Computed values

## hexagonal WC in P-6m2, no. 187, vacancy-assisted Si migration, on the C sublattice, in a pair with one C vacancy
r2SCAN results
Bader charge of Si in the lowest-energy configuration: 0.20 e
Si magnetic moment in the lowest-energy configuration: 0.0 μB
ΔV_rel (ground state): 9.0 Å3
shortest Si–W interatomic distance in the most stable configuration: 2.31 Å
shortest Si–C interatomic distance in the most stable configuration: 2.85 Å

## hydroxylated monoclinic ZrO2(-111), with 4.5 bridging OH per nm², tricarbonyl(trimethylenemethane)ruthenium adsorbed on a full inhibitor layer of 3-hexyne (bound by hexyne + H* → C6H11*; 3.0 per nm²), 1.33 nm² cell
optB88-vdW//r2SCAN+rVV10 results
remark: not checked against measurements
adsorption energy for molecular (undissociated) adsorption, negative if favorable: -0.62 eV

## H-transfer step from adsorbed CH3CHCH2 to the Co(0001) surface, CH3CHCH2* → CH3CHCH* + H*
harmonic transition-state theory on RPBE//rev-vdW-DF2 results
lg(k_fwd/s⁻¹) at 200 °C: 8.4
lg(k_fwd/s⁻¹) at 300 °C: 9.3
lg(k_fwd/s⁻¹) at 400 °C: 9.9
log10 of the reverse rate constant in s⁻¹ at 300 °C, per site at unit coverages: 8.5
log10 of the reaction probability per gas-surface collision at 300 °C: -7.8

## romarchite (SnO), substitutional B impurity at the Sn site (BSn)
DD-RSH-CAM + a hydrogenic model with r2SCAN's band mass results
remark: an unsure finite-size correction; the host's gap may be too wide; this method missed its lab check
donor level (+/0) above Ev: 0.49 eV
donor level (+/0) below Ec: 0.01 eV

## Lu-substituted rutile TiO2 (16-f.u. supercell, 2 Lu_Ti, 1 oxygen vacancy), most stable configuration found, fully relaxed cell, P1 symmetry, parent rutile axes a ≤ b, monodomain response at 0 K and fixed strain
r2SCAN+rVV10 with PBEsol's Born charges and ε∞ results
remark: this method missed its lab check; the rutile cell can't hold a distortion that may lower it; the cell is polar, so this may be a frozen ferroelectric's response; undoped rutile TiO2 comes out much too soft
mean static dielectric constant ε0: 110
total (electronic + ionic) dielectric constant along a: 63.0
total (electronic + ionic) dielectric constant along b: 66.6
static relative permittivity along the c axis: 200

## isolated system of one neutral sulfur atom and one neutral potassium atom, pair potential normalized to the Coulomb repulsion of the bare nuclei, lowest electronic state obtained
scalar-relativistic r2SCAN results
remark: not checked against measurements
screening function χ at an internuclear separation of 0.45 Å: 0.0997
screening function χ at an internuclear separation of 0.5 Å: 0.0833
screening function χ at an internuclear separation of 0.6 Å: 0.0610
screening function χ at an internuclear separation of 0.7 Å: 0.0469
screening function χ at an internuclear separation of 0.8 Å: 0.0362
screening function χ at an internuclear separation of 0.9 Å: 0.0267

## breakup of a free Ga(OH) molecule into atomic gallium and OH⁻ on electron capture
r2SCAN-D4//ωB97X-D3(BJ) results
remark: not checked against measurements
0 K thermochemical limit for the reaction: 3.01 eV

## the reaction Al(N(CH3)3)* → Al* + N(CH3)3* on Al-terminated Al3Ti(110)
optB88-vdW//rev-vdW-DF2 results
remark: this method puts whole depositions too far uphill
reaction energy E_rxn, non-interacting separate adsorbates: -0.18 eV

## amorphous Ta2O5 with 4.7 OH/nm², reaction OH* + BuPO3H2 → O2P(OH)Bu* + H2O (BuPO3H2 = butylphosphonic acid), simulation cell cross-section 1.27 nm²
r2SCAN+rVV10 results
remark: this method missed its lab check on barriers; a higher saddle may lie on the way; a lower path may exist; one patch of a glass that a learned potential made; the slab has a lower form
Ea from the adsorbed state: 0.10 eV
apparent barrier (transition state vs. separated reactants): -2.18 eV

## the reaction SiH3SiH2* → SiH3* + SiH2* on Mo(110)
harmonic transition-state theory on r2SCAN+rVV10//rev-vdW-DF2 results
remark: the same calculation in rev-vdW-DF2 missed its lab check on barriers; the saddle is mainly another motion than the bond's breaking; further bonds break past the saddle
lg(k_fwd/s⁻¹) at 200 °C: 9.3
lg(k_fwd/s⁻¹) at 300 °C: 9.8
lg(k_fwd/s⁻¹) at 400 °C: 10.1
log10 of the reverse rate constant in s⁻¹ at 300 °C, per site at unit coverages: -6.9

## wurtzite AlN, migration of the P interstitial, path: the lowest for long-range travel, charge -1
HSE06 results
remark: not checked against measurements
lowest eigenvalue of the saddle-point elastic dipole tensor relative to the orientation-averaged ground state (positive for lattice expansion): -5.3 eV
second-largest eigenvalue of the migration dipole tensor P_sad − ⟨Pgs⟩, ground state averaged over its orientations, positive sign for dilation: -5.1 eV
largest principal value of the saddle-point elastic dipole tensor relative to the orientationally averaged ground-state dipole tensor (positive for lattice expansion): 12.9 eV

## tetragonal (P42/nmc) Hf0.5Zr0.5O2 with Gd on 6.25% of the cation sites, Sc on 6.25% of the cation sites and compensating vacancies on 3.12% of the O sites, stress-free, one quasi-random Hf14Zr14Gd2Sc2O62 cell
r2SCAN+rVV10 results
remark: not checked against measurements; the tetragonal cell is distorted, and is tetragonal only on average
bulk modulus (Voigt–Reuss–Hill average): 199 GPa
G_VRH: 78 GPa

## initially bare Al(110), after adsorbing 4.4 I per nm², 0.90 nm² cell
RPBE//r2SCAN+rVV10 results
remark: r2SCAN+rVV10 missed its lab check on level shifts
φ: 4.32 eV
shift in work function (ΔΦ) caused by the surface modification: 0.29 eV

## CH3CH2CH2C/Ir(111) adsorption system
optB88-vdW//rev-vdW-DF2 results
remark: the same calculation in rev-vdW-DF2 missed its lab check
E_form using CH4 gas and H2 gas as references: 1.80 eV

## amorphous InGaZnO_x (In/Ga/Zn molar ratio 2/2/1), Ga atom (bonded to 4 O at 1.84 to 1.89 Å) (the lower in coupling of 2 such), quenched structure 4, no defects
LAK on r2SCAN geometries results
remark: such values missed their lab check; a learned potential made the glass; the sign means little, as η is near 1
⁷¹Ga quadrupole coupling C_Q (eQV_zz/h): -17.1 MHz

## single silicon atom adsorbed on the Ir/Si-terminated (010) face of IrSi in the MnP structure, unreconstructed surface
RPBE + transition-state theory with r2SCAN vibrations results
remark: the same calculation in r2SCAN missed its lab check on pure metals' adatoms; the perfect crystal would probably distort at 0 K; this ideal face wouldn't be stable in equilibrium; the crystal distorts easily, so it may depend on the cell
lg D_defect (D in cm²/s, 300 °C, along [100]): -9.0

## CsCl-type NiAl, grain-boundary-free, perfectly rough surfaces (p = 0), orientationally averaged
RPBE + a Boltzmann size-effect model results
remark: not checked against measurements; its bulk resistivity comes from a calculation that missed its lab check
295 K resistivity of a square nanowire, 5 nm × 5 nm cross-section: 22.1 μΩ·cm
295 K resistivity of a square nanowire, 10 nm × 10 nm cross-section: 14.3 μΩ·cm
295 K resistivity of a square nanowire, 20 nm × 20 nm cross-section: 10.2 μΩ·cm
295 K resistivity of a square nanowire, 50 nm × 50 nm cross-section: 7.67 μΩ·cm

## zinc-blende GaSb in F-43m, B on Sb's site, charge -2
r2SCAN results
distance of the boron atom from its nominal lattice position: 0.01 Å

## gaseous Zr(NMe2), name: (dimethylamido)zirconium
binary-encounter-Bethe (BEB) theory on Hartree-Fock orbitals with an ωB97M-V threshold results
remark: not checked against measurements; Hartree-Fock's electronic state may differ from DFT's; a ground state's spin is unsure
total electron ionization (EI) cross-section maximum: 13.9 Å²
electron energy at the peak of the ionisation cross section: 62 eV

## formation of the Bi(OH)2⁻ product ion from gas-phase Bi(OH)3⁻ by OH loss
ωB97M-V//ωB97X-D3(BJ) results
remark: not checked against measurements
dissociation energy at 0 K: 2.61 eV

## gaseous Au(N2), name: (dinitrogen)gold
B2GP-PLYP-D3(BJ)//ωB97X-D3(BJ) results
remark: not checked against measurements
vertical ionization potential: 9.11 eV
adiabatic ionization energy (rearranged cation): 8.13 eV
vertical electron affinity EA_v: 2.14 eV
adiabatic electron affinity (AEA): 2.16 eV
negative-ion vertical detachment energy: 2.18 eV

## amorphous InGaZnO4 (a-InGaZnO4), O atom (bonded to 2 Ga and 1 Zn; 2.62 Å from the defect) at an O vacancy holding two H (charge +2; as one H on metal and a hydroxyl; the missing O was bonded to 1 In and 2 Ga; nearest metals Ga at 1.9 Å, Ga at 2.1 Å, In at 2.3 Å, Zn at 2.9 Å and Zn at 3.1 Å)
r2SCAN results
remark: such values missed their lab check; a learned potential made the glass; includes a lasting rearrangement of the glass
¹⁷O QCC (C_Q): 4.65 MHz
asymmetry parameter of the nuclear quadrupole interaction: 0.48

## Al(CH3)2Cl* → Al(CH3)Cl* + CH3* on Al/Co-terminated CoAl(110)
harmonic transition-state theory on rev-vdW-DF2 results
remark: this method missed its lab check on barriers; it probably has a faster way to split
lg(k_fwd/s⁻¹) at 200 °C: 9.9
lg(k_fwd/s⁻¹) at 300 °C: 10.2
lg(k_fwd/s⁻¹) at 400 °C: 10.5
log10 of the reverse rate constant in s⁻¹ at 300 °C, per site at unit coverages: 4.9
log10 of the reaction probability per gas-surface collision at 300 °C: 0.0

## gas-phase reaction Al(CH3CH(CH3)O)I2 → Al(CH3CH(CH3)O)I + I
rev-vdW-DF2//PBE0-D3(BJ) results
remark: not checked against measurements
molar enthalpy of reaction at 298 K: 312.2 kJ mol⁻¹